First-principles data

The (100) face of NiPd6Co2 [Fmmm, No. 69] (thickness t = 3.8 Å) was studied in DFT (PBEsol), where its mean nearest-neighbour (NN) spacing equals 2.428 Å, its slab thickness between the outermost nuclei equals 1.952 Å and its shortest nearest-neighbor distance equals 2.360 Å.
Within DFT (PBEsol), the V_I^× defect in BiCa2I [R-3m, No. 166] (28-atom host supercell) is found to have a calculated largest spacing between adjacent energy levels near the Fermi level of 0.205 eV and a calculated energy of the lowest unoccupied state relative to the highest occupied state of 0.205 eV.
Within OFR2, AuLaCaGe [F-43m, No. 216] is found to have a density of electronic states g(E) within roughly 0.4 eV on either side of the Fermi level of 0.291 states/eV per atom.
Within HISS, the Pt_Ga^× defect in GaPtRh6 [C2/m, No. 12] (32-atom host supercell) is found to have a density of electronic states g(E) within roughly 0.4 eV on either side of the Fermi level of 0.734 states/eV per atom.
Within PBEsol+DMFT, Al5Ni2Co2Pt [Cm, No. 8] is found to have a maximum dynamically screened moment of a d shell in the paramagnetic state of 0.365 μ_B, an instantaneous d-shell moment (maximum over sites) of 1.353 μ_B and a quasi-particle mass in units of the bare band mass of 1.468.
Within SG4, a neutral Sb vacancy (site 3 of 5) in In5AlAsSb5 [Cm] (36-atom cell, from the pure elements) (remark: doubtful: it includes the strain energy of another functional's geometry) is found to have a formation energy of 2.68 eV.
Within PET-OMAD-S (machine-learned potential), the Sn_Ga defect (site 2 of 2) in ordered Ga0.375Al0.625P [Amm2, No. 38] (1 out of 6) is found to have a ΔE_sub of 0.78 eV.
lanthanum diarsenide (LaAs2) [P21/c, No. 14] was studied in HISS+SOC, where its calculated band gap equals 0.56 eV.
Within DFT-LDA, the (11-20) face of ordered CdS0.2Te0.8 [R3m, No. 160] (thickness t = 4.5 Å) is found to have an electron affinity (EA) of 3.65 eV.
Within HSE06 hybrid DFT, Sn4AuCo2 [R-3m, No. 166] (remark: doubtful: it includes the strain energy of another functional's geometry) is found to have a formation enthalpy of 0.07 eV per atom.
Within r2SCAN meta-GGA, GaTi5Sb2 [I4/mcm, No. 140] is found to have a cell parameter a of 10.43 Å and a cell parameter along the c axis of 5.183 Å. In experiments on it, a = 10.642, c = 5.327 Å (tetragonal).
The V_Ca^× defect in AuCaAs [P63mc, No. 186] (24-atom supercell, elemental reference states) was studied in DFT-LDA (remark: doubtful: it includes the strain energy of another functional's geometry), where its formation energy equals 3.79 eV.